{"formula": "non-crystalline Al3O3N", "case": "one H2O molecule, energetically preferred site in one glass model, centered 1.88 Å from the nearest atom of the unperturbed network, closest approach H–O at 1.77 Å, guest at rest", "xc": "r2SCAN+rVV10", "remark": "a learned potential made the glass; bonds of the glass change; for the intact gas, which may also react with the glass", "harmonic wavenumber of the guest with the glass held still (highest mode) [cm-1]": 3380, "harmonic wavenumber of the guest with the glass held still (2nd highest mode) [cm-1]": 3300, "harmonic wavenumber of the guest with the glass held still (3rd highest mode) [cm-1]": 1630, "harmonic wavenumber of the guest with the glass held still (4th highest mode) [cm-1]": 880, "harmonic wavenumber of the guest with the glass held still (5th highest mode) [cm-1]": 750, "harmonic wavenumber of the guest with the glass held still (6th highest mode) [cm-1]": 550}
{"formula": "P-doped silica glass (PSG, atomic P/Si = 1/8, Si32P4O74 supercell)", "case": "one NH3 molecule, energetically preferred site in one glass model, centered 2.25 Å from the nearest atom of the unperturbed network, closest approach N–Si at 1.98 Å, guest at rest", "xc": "r2SCAN+rVV10", "remark": "the glass is a bond-switching model", "harmonic wavenumber of the guest with the glass held still (highest mode) [cm-1]": 3530, "harmonic wavenumber of the guest with the glass held still (2nd highest mode) [cm-1]": 3470, "harmonic wavenumber of the guest with the glass held still (3rd highest mode) [cm-1]": 3340, "harmonic wavenumber of the guest with the glass held still (4th highest mode) [cm-1]": 1660, "harmonic wavenumber of the guest with the glass held still (5th highest mode) [cm-1]": 1600, "harmonic wavenumber of the guest with the glass held still (6th highest mode) [cm-1]": 1320}
{"formula": "hydrogenated amorphous silicon nitride (a-SiN:H, 20 at.% H, Si44N62H26 supercell)", "case": "one triplet O2 molecule, energetically preferred site in one glass model, centered 2.03 Å from the nearest atom of the unperturbed network, closest approach O–H at 1.89 Å, guest at rest", "xc": "r2SCAN+rVV10", "remark": "the glass is a bond-switching model; the search can miss sites where the gas takes an electron or reacts", "harmonic wavenumber of the guest with the glass held still (highest mode) [cm-1]": 1530, "harmonic wavenumber of the guest with the glass held still (2nd highest mode) [cm-1]": 230, "harmonic wavenumber of the guest with the glass held still (3rd highest mode) [cm-1]": 180, "harmonic wavenumber of the guest with the glass held still (4th highest mode) [cm-1]": 140, "harmonic wavenumber of the guest with the glass held still (5th highest mode) [cm-1]": 130, "harmonic wavenumber of the guest with the glass held still (6th highest mode) [cm-1]": 60}
{"formula": "low-k organosilicate glass (SiCOH) with a 2:3 CH3:Si ratio (Si27C18O45H54 supercell)", "case": "one triplet O2 molecule, at the transition state in the bottleneck of one simulation cell, centered 1.81 Å from the nearest atom of the unperturbed glass, shortest contact O···H 2.43 Å", "xc": "r2SCAN+rVV10", "remark": "the glass is a bond-switching model; the search can miss sites where the gas takes an electron or reacts; what the saddle joins is unconfirmed; the top is approximate, as no saddle converged", "harmonic wavenumber of the guest with the glass held still (highest mode) [cm-1]": 1630, "harmonic wavenumber of the guest with the glass held still (2nd highest mode) [cm-1]": 160, "harmonic wavenumber of the guest with the glass held still (3rd highest mode) [cm-1]": 140, "harmonic wavenumber of the guest with the glass held still (4th highest mode) [cm-1]": 120, "harmonic wavenumber of the guest with the glass held still (5th highest mode) [cm-1]": 40}
{"formula": "non-crystalline Si4O5N2", "case": "one CH4 molecule, at one cell's bottleneck, in a ring of 6 Si, 1 N and 5 O atoms, centred 1.97 Å from the nearest atom of the undisturbed glass, closest contact H to N 2.04 Å, at the transition state", "xc": "r2SCAN+rVV10", "remark": "a learned potential made the glass", "harmonic wavenumber of the guest with the glass held still (13th highest mode) [cm-1]": 370, "harmonic wavenumber of the guest with the glass held still (14th highest mode) [cm-1]": 280}
{"formula": "a-SiO2 (1 OH per 6 Si, Si36O75H6 supercell)", "case": "one He atom, TS, bottleneck of a single cell, ring of 11 Si + 11 O, center 1.54 Å from nearest unperturbed host atom, min. contact He–H 1.78 Å", "xc": "r2SCAN+rVV10", "remark": "the glass is a bond-switching model", "harmonic wavenumber of the guest with the glass held still (highest mode) [cm-1]": 390, "harmonic wavenumber of the guest with the glass held still (2nd highest mode) [cm-1]": 320}
{"formula": "sp²-bonded a-BN", "case": "one NH3 molecule, at one cell's bottleneck, in a ring of 7 B and 7 N atoms, centred 1.29 Å from the nearest atom of the undisturbed glass, closest contact N to B 1.45 Å, at the transition state", "xc": "r2SCAN+rVV10", "remark": "the glass is a bond-switching model; bonds of the glass change; for the intact gas, which may also react with the glass; a lower path may be missing", "harmonic wavenumber of the guest with the glass held still (highest mode) [cm-1]": 3490, "harmonic wavenumber of the guest with the glass held still (2nd highest mode) [cm-1]": 3330, "harmonic wavenumber of the guest with the glass held still (3rd highest mode) [cm-1]": 2980, "harmonic wavenumber of the guest with the glass held still (4th highest mode) [cm-1]": 1600, "harmonic wavenumber of the guest with the glass held still (5th highest mode) [cm-1]": 1500, "harmonic wavenumber of the guest with the glass held still (6th highest mode) [cm-1]": 1410}
{"formula": "non-crystalline Al2SiO5", "case": "one H2O molecule, bottleneck in one glass cell, saddle-point geometry, ring composition 4 Al + 2 Si + 6 O, center-to-nearest-atom distance 1.58 Å in the unperturbed host, shortest contact r(H···O) = 1.35 Å", "xc": "r2SCAN+rVV10", "remark": "a learned potential made the glass; for the intact gas, which may also react with the glass; a lower path may be missing", "harmonic wavenumber of the guest with the glass held still (highest mode) [cm-1]": 3800, "harmonic wavenumber of the guest with the glass held still (2nd highest mode) [cm-1]": 2520, "harmonic wavenumber of the guest with the glass held still (3rd highest mode) [cm-1]": 1480, "harmonic wavenumber of the guest with the glass held still (4th highest mode) [cm-1]": 1200, "harmonic wavenumber of the guest with the glass held still (5th highest mode) [cm-1]": 670, "harmonic wavenumber of the guest with the glass held still (6th highest mode) [cm-1]": 570}
{"formula": "organosilicate glass (SiCOH) with CH2 as a quarter of its bridges (modelled as Si32C16O48H32)", "case": "one NO molecule, at one cell's bottleneck, in a ring of 7 Si and 7 O atoms, centred 2.4 Å from the nearest atom of the undisturbed glass, closest contact N to O 2.57 Å, at the transition state", "xc": "r2SCAN+rVV10", "remark": "the glass is a bond-switching model; the search can miss sites where the gas takes an electron or reacts", "harmonic wavenumber of the guest with the glass held still (highest mode) [cm-1]": 1990, "harmonic wavenumber of the guest with the glass held still (2nd highest mode) [cm-1]": 220, "harmonic wavenumber of the guest with the glass held still (3rd highest mode) [cm-1]": 190, "harmonic wavenumber of the guest with the glass held still (4th highest mode) [cm-1]": 170, "harmonic wavenumber of the guest with the glass held still (5th highest mode) [cm-1]": 90}
{"formula": "hydrogenated amorphous carbon (a-C:H) with 36% H (modelled as C96H54)", "case": "one triplet O2 molecule, at one cell's bottleneck, centred 1.8 Å from the nearest atom of the undisturbed glass, closest contact O to H 1.86 Å, at the transition state", "xc": "r2SCAN+rVV10", "remark": "the glass is a bond-switching model; the search can miss sites where the gas takes an electron or reacts; another electronic state may be lower; a lower path may be missing", "harmonic wavenumber of the guest with the glass held still (highest mode) [cm-1]": 1380, "harmonic wavenumber of the guest with the glass held still (2nd highest mode) [cm-1]": 310, "harmonic wavenumber of the guest with the glass held still (3rd highest mode) [cm-1]": 280, "harmonic wavenumber of the guest with the glass held still (4th highest mode) [cm-1]": 200, "harmonic wavenumber of the guest with the glass held still (5th highest mode) [cm-1]": 190}
{"formula": "bond-switch-generated a-SiO2 of normal density", "case": "one NH3 molecule, energetically preferred site in one glass model, centered 2.28 Å from the nearest atom of the unperturbed network, closest approach N–Si at 2.03 Å, guest at rest", "xc": "r2SCAN+rVV10", "remark": "the glass is a bond-switching model", "harmonic wavenumber of the guest with the glass held still (7th highest mode) [cm-1]": 730, "harmonic wavenumber of the guest with the glass held still (8th highest mode) [cm-1]": 720, "harmonic wavenumber of the guest with the glass held still (9th highest mode) [cm-1]": 350, "harmonic wavenumber of the guest with the glass held still (10th highest mode) [cm-1]": 240, "harmonic wavenumber of the guest with the glass held still (11th highest mode) [cm-1]": 210, "harmonic wavenumber of the guest with the glass held still (12th highest mode) [cm-1]": 190}
{"formula": "H-free amorphous silicon oxycarbide with 9 at.% C (Si42C10O64 model)", "case": "one triplet O2 molecule, most stable site in a single supercell, center 3.04 Å from the nearest unperturbed host atom, shortest guest–host distance d(O–O) = 3.04 Å, static", "xc": "r2SCAN+rVV10", "remark": "the glass is a bond-switching model; the search can miss sites where the gas takes an electron or reacts", "harmonic wavenumber of the guest with the glass held still (highest mode) [cm-1]": 1640, "harmonic wavenumber of the guest with the glass held still (2nd highest mode) [cm-1]": 110, "harmonic wavenumber of the guest with the glass held still (3rd highest mode) [cm-1]": 70, "harmonic wavenumber of the guest with the glass held still (4th highest mode) [cm-1]": 60, "harmonic wavenumber of the guest with the glass held still (5th highest mode) [cm-1]": 50, "harmonic wavenumber of the guest with the glass held still (6th highest mode) [cm-1]": 40}
{"formula": "non-crystalline Si2N2O", "case": "one H2O molecule, energetically preferred site in one glass model, centered 3.14 Å from the nearest atom of the unperturbed network, closest approach H–N at 2.48 Å, guest at rest", "xc": "r2SCAN+rVV10", "remark": "a learned potential made the glass; for the intact gas, which may also react with the glass", "harmonic wavenumber of the guest with the glass held still (7th highest mode) [cm-1]": 110, "harmonic wavenumber of the guest with the glass held still (8th highest mode) [cm-1]": 80, "harmonic wavenumber of the guest with the glass held still (9th highest mode) [cm-1]": 60}
{"formula": "amorphous carbon-doped silicon oxide (SiCOH) with a methyl/Si molar ratio of one third (represented by Si30C10O55H30)", "case": "one CH4 molecule, at the transition state in the bottleneck of one cell, centered 1.16 Å from the nearest atom of the unperturbed glass, shortest contact H···H 2.15 Å", "xc": "r2SCAN+rVV10", "remark": "the glass is a bond-switching model", "harmonic wavenumber of the guest with the glass held still (7th highest mode) [cm-1]": 1340, "harmonic wavenumber of the guest with the glass held still (8th highest mode) [cm-1]": 1330, "harmonic wavenumber of the guest with the glass held still (9th highest mode) [cm-1]": 1320, "harmonic wavenumber of the guest with the glass held still (10th highest mode) [cm-1]": 370, "harmonic wavenumber of the guest with the glass held still (11th highest mode) [cm-1]": 290, "harmonic wavenumber of the guest with the glass held still (12th highest mode) [cm-1]": 250}
{"formula": "hydrogenated amorphous silicon carbonitride (a-SiCN:H, 21 at.% H, Si46N32C26H28 cell)", "case": "one CH4 molecule, TS, bottleneck of a single cell, ring of 11 Si + 5 C + 6 N, center 1.82 Å from nearest unperturbed host atom, min. contact H–H 1.73 Å", "xc": "r2SCAN+rVV10", "remark": "the glass is a bond-switching model; for the intact gas, which may also react with the glass", "harmonic wavenumber of the guest with the glass held still (13th highest mode) [cm-1]": 240, "harmonic wavenumber of the guest with the glass held still (14th highest mode) [cm-1]": 210}
{"formula": "hydrogenated amorphous Si network (H12Si108) in which 10% of the atoms are H", "case": "one NH3 molecule, energetically preferred site in one glass model, centered 2.37 Å from the nearest atom of the unperturbed network, closest approach N–Si at 2.13 Å, guest at rest", "xc": "r2SCAN+rVV10", "remark": "a learned potential made the glass", "harmonic wavenumber of the guest with the glass held still (highest mode) [cm-1]": 3430, "harmonic wavenumber of the guest with the glass held still (2nd highest mode) [cm-1]": 3400, "harmonic wavenumber of the guest with the glass held still (3rd highest mode) [cm-1]": 3280, "harmonic wavenumber of the guest with the glass held still (4th highest mode) [cm-1]": 1580, "harmonic wavenumber of the guest with the glass held still (5th highest mode) [cm-1]": 1580, "harmonic wavenumber of the guest with the glass held still (6th highest mode) [cm-1]": 1210}
{"formula": "hydrogenated amorphous silicon carbonitride (a-SiCN:H, 39 at.% H, Si36N22C28H54 cell)", "case": "one triplet O2 molecule, at the transition state in the bottleneck of one simulation cell, centered 2.04 Å from the nearest atom of the unperturbed glass, shortest contact O···H 2.20 Å", "xc": "r2SCAN+rVV10", "remark": "the glass is a bond-switching model; the search can miss sites where the gas takes an electron or reacts", "harmonic wavenumber of the guest with the glass held still (highest mode) [cm-1]": 1570, "harmonic wavenumber of the guest with the glass held still (2nd highest mode) [cm-1]": 200, "harmonic wavenumber of the guest with the glass held still (3rd highest mode) [cm-1]": 170, "harmonic wavenumber of the guest with the glass held still (4th highest mode) [cm-1]": 150, "harmonic wavenumber of the guest with the glass held still (5th highest mode) [cm-1]": 100}
{"formula": "amorphous organosilicate dielectric (SiCOH) containing one -CH3 group per silicon atom (simulated as Si22C22O33H66)", "case": "one NH3 molecule, most stable site in a single supercell, center 1.94 Å from the nearest unperturbed host atom, shortest guest–host distance d(H–H) = 2.29 Å, static", "xc": "r2SCAN+rVV10", "remark": "the glass is a bond-switching model", "harmonic wavenumber of the guest with the glass held still (highest mode) [cm-1]": 3560, "harmonic wavenumber of the guest with the glass held still (2nd highest mode) [cm-1]": 3550, "harmonic wavenumber of the guest with the glass held still (3rd highest mode) [cm-1]": 3430, "harmonic wavenumber of the guest with the glass held still (4th highest mode) [cm-1]": 1640, "harmonic wavenumber of the guest with the glass held still (5th highest mode) [cm-1]": 1630, "harmonic wavenumber of the guest with the glass held still (6th highest mode) [cm-1]": 1030}
{"formula": "7 at.% F-doped silica glass (SiOF) modeled as Si36F8O68", "case": "one HCl molecule, energetically preferred site in one glass model, centered 3.12 Å from the nearest atom of the unperturbed network, closest approach H–F at 2.01 Å, guest at rest", "xc": "r2SCAN+rVV10", "remark": "the glass is a bond-switching model", "harmonic wavenumber of the guest with the glass held still (highest mode) [cm-1]": 2860, "harmonic wavenumber of the guest with the glass held still (2nd highest mode) [cm-1]": 230, "harmonic wavenumber of the guest with the glass held still (3rd highest mode) [cm-1]": 190, "harmonic wavenumber of the guest with the glass held still (4th highest mode) [cm-1]": 100, "harmonic wavenumber of the guest with the glass held still (5th highest mode) [cm-1]": 80, "harmonic wavenumber of the guest with the glass held still (6th highest mode) [cm-1]": 40}
{"formula": "borophosphosilicate glass (Si28B6P4O75, B:P:Si = 3:2:14)", "case": "one Cl2 molecule, bottleneck in one glass cell, saddle-point geometry, ring composition 8 Si + 1 P + 9 O, center-to-nearest-atom distance 2.29 Å in the unperturbed host, shortest contact r(Cl···O) = 2.68 Å", "xc": "r2SCAN+rVV10", "remark": "the glass is a bond-switching model; bonds of the glass change; a lower path may be missing", "harmonic wavenumber of the guest with the glass held still (highest mode) [cm-1]": 570, "harmonic wavenumber of the guest with the glass held still (2nd highest mode) [cm-1]": 210, "harmonic wavenumber of the guest with the glass held still (3rd highest mode) [cm-1]": 200, "harmonic wavenumber of the guest with the glass held still (4th highest mode) [cm-1]": 190, "harmonic wavenumber of the guest with the glass held still (5th highest mode) [cm-1]": 140}
{"formula": "amorphous SiOₓ with x = 1.5 (modelled as Si44O66)", "case": "one H2O molecule, at one cell's lowest site, centred 2.77 Å from the nearest atom of the undisturbed glass, closest contact H to O 1.92 Å, at rest", "xc": "r2SCAN+rVV10", "remark": "the glass is a bond-switching model", "harmonic wavenumber of the guest with the glass held still (highest mode) [cm-1]": 3820, "harmonic wavenumber of the guest with the glass held still (2nd highest mode) [cm-1]": 3680, "harmonic wavenumber of the guest with the glass held still (3rd highest mode) [cm-1]": 1570, "harmonic wavenumber of the guest with the glass held still (4th highest mode) [cm-1]": 510, "harmonic wavenumber of the guest with the glass held still (5th highest mode) [cm-1]": 390, "harmonic wavenumber of the guest with the glass held still (6th highest mode) [cm-1]": 300}
{"formula": "amorphous Al2O3", "case": "one H2 molecule, at one cell's lowest site, centred 2.61 Å from the nearest atom of the undisturbed glass, closest contact H to O 2.32 Å, at rest", "xc": "r2SCAN+rVV10", "remark": "a learned potential made the glass", "harmonic wavenumber of the guest with the glass held still (highest mode) [cm-1]": 4340, "harmonic wavenumber of the guest with the glass held still (2nd highest mode) [cm-1]": 470, "harmonic wavenumber of the guest with the glass held still (3rd highest mode) [cm-1]": 450, "harmonic wavenumber of the guest with the glass held still (4th highest mode) [cm-1]": 390, "harmonic wavenumber of the guest with the glass held still (5th highest mode) [cm-1]": 350, "harmonic wavenumber of the guest with the glass held still (6th highest mode) [cm-1]": 270}
{"formula": "a-SiC:H with 42 at.% H (modeled as Si40C44H60)", "case": "one CH4 molecule, at one cell's bottleneck, in a ring of 9 Si and 9 C atoms, centred 1.53 Å from the nearest atom of the undisturbed glass, closest contact H to H 1.67 Å, at the transition state", "xc": "r2SCAN+rVV10", "remark": "the glass is a bond-switching model", "harmonic wavenumber of the guest with the glass held still (highest mode) [cm-1]": 3260, "harmonic wavenumber of the guest with the glass held still (2nd highest mode) [cm-1]": 3240, "harmonic wavenumber of the guest with the glass held still (3rd highest mode) [cm-1]": 3150, "harmonic wavenumber of the guest with the glass held still (4th highest mode) [cm-1]": 3040, "harmonic wavenumber of the guest with the glass held still (5th highest mode) [cm-1]": 1560, "harmonic wavenumber of the guest with the glass held still (6th highest mode) [cm-1]": 1530}
{"formula": "non-crystalline AlN", "case": "one Kr atom, at the transition state in the bottleneck of one simulation cell, centered 0.98 Å from the nearest atom of the unperturbed glass, shortest contact Kr···Al 2.46 Å", "xc": "r2SCAN+rVV10", "remark": "a learned potential made the glass; bonds of the glass change; a lower path may be missing", "harmonic wavenumber of the guest with the glass held still (highest mode) [cm-1]": 240, "harmonic wavenumber of the guest with the glass held still (2nd highest mode) [cm-1]": 140}
{"formula": "non-crystalline Ta2O5", "case": "one He atom, transition state with closest guest–host pair He···O at 2.04 Å, in one cell's bottleneck, bounded by a ring of 6 Ta plus 6 O and centred 1.83 Å from the nearest atom of the glass without the guest", "xc": "r2SCAN+rVV10", "remark": "a learned potential made the glass", "harmonic wavenumber of the guest with the glass held still (highest mode) [cm-1]": 730, "harmonic wavenumber of the guest with the glass held still (2nd highest mode) [cm-1]": 490}
{"formula": "amorphous SiOCN with 11% H (modelled as Si40O40N18C10H14)", "case": "one NH3 molecule, at one cell's bottleneck, in a ring of 10 Si, 4 C and 6 O atoms, centred 1.13 Å from the nearest atom of the undisturbed glass, closest contact H to H 1.95 Å, at the transition state", "xc": "r2SCAN+rVV10", "remark": "the glass is a bond-switching model", "harmonic wavenumber of the guest with the glass held still (highest mode) [cm-1]": 3590, "harmonic wavenumber of the guest with the glass held still (2nd highest mode) [cm-1]": 3570, "harmonic wavenumber of the guest with the glass held still (3rd highest mode) [cm-1]": 3450, "harmonic wavenumber of the guest with the glass held still (4th highest mode) [cm-1]": 1640, "harmonic wavenumber of the guest with the glass held still (5th highest mode) [cm-1]": 1630, "harmonic wavenumber of the guest with the glass held still (6th highest mode) [cm-1]": 1110}
{"formula": "amorphous InGaZnO4", "case": "one H2O molecule, at one cell's lowest site, centred 2.05 Å from the nearest atom of the undisturbed glass, closest contact H to O 1.31 Å, at rest", "xc": "r2SCAN+rVV10", "remark": "a learned potential made the glass; bonds of the glass change; for the intact gas, which may also react with the glass", "harmonic wavenumber of the guest with the glass held still (7th highest mode) [cm-1]": 470, "harmonic wavenumber of the guest with the glass held still (8th highest mode) [cm-1]": 340, "harmonic wavenumber of the guest with the glass held still (9th highest mode) [cm-1]": 310}
{"formula": "amorphous GeS2", "case": "one Ar atom, at one cell's lowest site, centred 3.25 Å from the nearest atom of the undisturbed glass, closest contact Ar to Ge 3.40 Å, at rest", "xc": "r2SCAN+rVV10", "remark": "a learned potential made the glass", "harmonic wavenumber of the guest with the glass held still (highest mode) [cm-1]": 90, "harmonic wavenumber of the guest with the glass held still (2nd highest mode) [cm-1]": 70, "harmonic wavenumber of the guest with the glass held still (3rd highest mode) [cm-1]": 50}